Calculated properties

an extra Ru atom in borophosphosilicate glass with three B and two P to 14 Si (charge -1, mean over cells' lowest sites) was studied in r2SCAN (remark: this method missed its lab check; the glass is a bond-switching model), where its first-neighbour distance of the Ru atom equals 1.98 Å. Within r2SCAN, one Ru atom inserted into an a-C:H network containing 36% hydrogen (charge state +1, averaged over the lowest-energy site in each cell) (remark: this method missed its lab check; the glass is a bond-switching model) is found to have a first-neighbour distance of the Ru atom of 2.05 Å. an added Ru atom in a-HfSiO₄ (charge state +3, averaged over the lowest-energy site in each cell) was studied in r2SCAN (remark: this method missed its lab check; a learned potential made the glass), where its first-neighbour distance of the Ru atom equals 1.93 Å. Within r2SCAN, an extra Ru atom in amorphous Ta3N5 (charge +1, mean over cells' lowest sites) (remark: this method missed its lab check; a learned potential made the glass; charge or spin leaves the guest in some cells) is found to have a first-neighbour distance of the Ru atom of 2.04 Å. an extra Ru atom in hydrogenated amorphous silicon carbide (SiC:H) with 42% H (charge -1, mean over cells' lowest sites) was studied in r2SCAN (remark: this method missed its lab check; the glass is a bond-switching model), where its first-neighbour distance of the Ru atom equals 1.60 Å. Ruthenium replacing tantalum at the pure edge (1/2)⟨111⟩ dislocation in elemental tantalum (Ta) in No. 229 (b = 1/2⟨111⟩, line direction ⟨112⟩, slip plane (110), defect spacing of 8.0 Å along the line) was studied in PBEsol, where its d_NN(Ru) in the bulk equals 2.78 Å and its Löwdin atomic charge on Ru (bulk) equals 0.18 e. Ruthenium replacing nickel at the pure edge (1/2)⟨110⟩ dislocation in nickel (Ni) in No. 225 (b = 1/2⟨110⟩, line direction ⟨112⟩, slip plane (111), defect spacing of 8.7 Å along the line) was studied in RPBE, where its shortest interatomic distance to Ru at the core equals 2.47 Å, its q_Löwdin(Ru) at the dislocation core equals -0.16 e, its Hirshfeld-projected atomic moment of ruthenium at the dislocation core equals 0.96 Bohr magnetons, its lowest-energy site to core center distance equals 1.8 Å and its ΔV/V (Voronoi) of its most favorable site in the clean core equals 5.5 %. Within r2SCAN, interstitial Ru in a-SiCN:H with 21 at.% H (charge state -1, averaged over the lowest-energy site in each cell) (remark: this method missed its lab check; the glass is a bond-switching model; the guest binds to a flaw of the glass in some cells) is found to have a first-neighbour distance of the Ru atom of 1.70 Å. Within r2SCAN, amorphous SiBCN with 8% H and one added Ru atom (charge state +1, averaged over the lowest-energy site in each cell) (remark: this method missed its lab check; the glass is a bond-switching model; the guest binds to a flaw of the glass in some cells; charge or spin leaves the guest in some cells) is found to have a first-neighbour distance of the Ru atom of 2.04 Å.